1. CdYCsSe$_3$ (Cmcm): r2SCAN's bands and phonons, by Fröhlich's formula dimensionless Fröhlich carrier–phonon coupling (greater of α$_e$ and α$_h$, r²SCAN phonons) 2.4